{"compound": "AgZnPS4", "space_group": "I-4", "system": "Ge_P defect, sublattice concentration 1/5", "method": "DFT-HSE06", "remark": "doubtful: it includes the strain energy of another functional's geometry", "ΔE_sub [eV]": 1.25}
{"compound": "Hf2Co6B", "space_group": "P4/mmm", "system": "Zr_Hf defect, sublattice concentration 1/8", "method": "MACE-MPA-0 (machine-learned potential)", "ΔE_sub [eV]": 0.25}
{"compound": "AgCuAl3", "space_group": "P-3m1", "system": "Pd_Ag defect, sublattice concentration 1/8", "method": "r²SCAN+SOC", "remark": "doubtful: it includes the strain energy of another functional's geometry", "ΔE_sub [eV]": -2.35}
{"compound": "FeAl6", "space_group": "Cmcm", "system": "Na_Al defect (site 2 of 3), sublattice concentration 1/24", "method": "DFT-PBEsol", "ΔE_sub [eV]": 1.42}
{"compound": "Cs2Ag2TiS4", "space_group": "P42/mcm", "system": "Zr substituting for Ti, 1 in 4", "method": "SCAN+rVV10", "remark": "doubtful: it includes the strain energy of another functional's geometry", "ΔE_sub [eV]": -0.36}
{"compound": "beta-zinc molybdenum oxide", "system": "P_Zn defect, sublattice concentration 1/4", "method": "DFT-r2SCAN", "ΔE_sub [eV]": 1.33}
{"compound": "MgRhGa", "space_group": "P31m", "system": "Cd_Mg defect, sublattice concentration 1/9", "method": "PET-MAD-S 1.6 (machine-learned potential)", "ΔE_sub [eV]": 0.73}
{"compound": "MgY3O", "space_group": "R-3m", "system": "Ca_Mg defect, sublattice concentration 1/7", "method": "r²SCAN+SOC", "remark": "doubtful: it includes the strain energy of another functional's geometry", "ΔE_sub [eV]": 1.89}
{"compound": "Ga2AlPAs2", "space_group": "C2", "system": "Mg substituting for Ga (next to 3 As and 1 P), 1 in 12", "method": "r²SCAN+SOC", "remark": "doubtful: it includes the strain energy of another functional's geometry", "ΔE_sub [eV]": 0.64}
{"compound": "Hf6Zr2Mn", "space_group": "P-62m", "system": "Ta_Zr defect, sublattice concentration 1/6", "method": "DFT-r2SCAN", "ΔE_sub [eV]": 0.23}
{"compound": "W", "space_group": "Im-3m", "system": "Ce substituting for W, 1 in 32", "method": "BEEF-vdW", "ΔE_sub [eV]": 2.75}
{"compound": "L12 TaRh3", "system": "substitutional vanadium impurity at the Ta site, sublattice concentration 1/8", "method": "DFT-PBEsol", "ΔE_sub [eV]": 1.04}